Computed values

BaAuSbTe3 (P21/m); r2SCAN+rVV10; splitting of the top two valence bands: 0.39 eV